BH2 adsorbed on a Ru(10-15) slab already carrying 2.4 Me-amd per nm², 1.69 nm² cell, Me-amd: N,N'-dimethylacetamidinate by rev-vdW-DF2 -> shortest bond from adsorbate B to surface Ru 2.13 Å, shortest bond from adsorbate H to surface Ru 1.90 Å, longest B-H bond length within the adsorbate 1.36 Å